r2SCAN molecular dynamics run on BN (boron nitride) (space group F-43m, #216), nitrogen recoil atom, E_PKA = 29.7 eV, one run, T = 0 K, 184 atoms, CN = 4 (B), initial velocity ≈3° off [100] and 52° off the PKA→bonded neighbor vector, impact parameter b = 0.2 Å to N 3.6 Å ahead finished: potential energy relative to the perfect crystal at 2.78 fs = 5.01 eV, potential energy relative to the perfect crystal at 3.92 fs = 8.37 eV, potential energy relative to the perfect crystal at 5.13 fs = 11.58 eV, potential energy relative to the perfect crystal at 7.83 fs = 16.54 eV, potential energy relative to the perfect crystal at 12.1 fs = 20.67 eV, potential energy relative to the perfect crystal at 17.83 fs = 22.87 eV
PBEsol on r2SCAN geometries run on AlSb (space group F-43m), recoiling Sb atom, bonded to 4 Al, 144-atom cell at 0 K, kicked about 3° off [100], 52° from pointing at a bonded neighbour, on a line that passes 2.0 Å from the Al atom 4.7 Å ahead, one trajectory after a recoil of 13.1 eV (remark: not checked against measurements) finished: max. PE over trajectory frames (perfect lattice taken as zero) = 9.30 eV
r2SCAN molecular dynamics run on ordered In0.5Ga0.5As, arsenic recoil atom, CuAu-ordered zinc blende, struck atom bonded to 2 Ga and 2 In, 144-atom supercell at 0 K, kick along [-1 0.89 0.53], 12° off the nearest bond, aimed 0.5 Å wide of the Ga atom 2.4 Å ahead, single trajectory following a 10.9 eV recoil finished: potential energy relative to the perfect crystal at 60.41 fs = 4.45 eV, potential energy relative to the perfect crystal at 92.69 fs = 7.59 eV, potential energy relative to the perfect crystal at 140.48 fs = 6.92 eV, potential energy relative to the perfect crystal at 199.79 fs = 7.86 eV, potential energy relative to the perfect crystal at 304.79 fs = 7.41 eV, potential energy relative to the perfect crystal at 454.79 fs = 7.15 eV
r2SCAN molecular dynamics run on InP (indium phosphide) (space group F-43m, #216), phosphorus recoil atom, 144-atom simulation box at 0 K, individual trajectory at recoil energy 15.7 eV, 4 bonded In neighbours, impulse along [-0.08 -1 -0.75] at 33° to the direction towards one of them, P atom 4.1 Å forward along the recoil axis and 0.7 Å off it finished: potential energy relative to the perfect crystal at 436.54 fs = 8.87 eV, potential energy relative to the perfect crystal at 650.5 fs = 7.86 eV, potential energy relative to the perfect crystal at 976.59 fs = 8.02 eV
RPBE on r2SCAN geometries run on GaSb (gallium antimonide) (space group F-43m, #216), gallium recoil atom, 144-atom simulation box at 0 K, individual trajectory at recoil energy 11.9 eV, 4 bonded Sb neighbours, impulse along [1 1 0.17] at 28° to the direction towards one of them, Ga atom 4.3 Å forward along the recoil axis and 0.5 Å off it (remark: not checked against measurements) finished: max. PE over trajectory frames (perfect lattice taken as zero) = 8.57 eV
PBEsol on r2SCAN geometries run on WSe2, recoiling Se atom, 2H polytype, bonded to 3 W, 150-atom cell at 0 K, at r2SCAN+rVV10's lattice, kicked about 3° off [000-1], 128° from pointing at a bonded neighbour, on a line that passes 0.2 Å from the W atom 4.9 Å ahead, one trajectory after a recoil of 46.9 eV (remark: not checked against measurements) finished: max. PE over trajectory frames (perfect lattice taken as zero) = 31.72 eV
r²SCAN run on Si2N2O (disilicon dinitride oxide), silicon recoil atom, sinoite, axes c < b < a, struck atom with 3 N and 1 O bonds, 200-atom supercell at 0 K, kick tilted about 3° from [-100], 15° from aiming at a bonded neighbour, straight-line impact parameter 0.2 Å relative to the Si atom 3.1 Å ahead, single MD run after a 27.1 eV kick (remark: not checked against measurements) finished: max. PE over trajectory frames (perfect lattice taken as zero) = 21.45 eV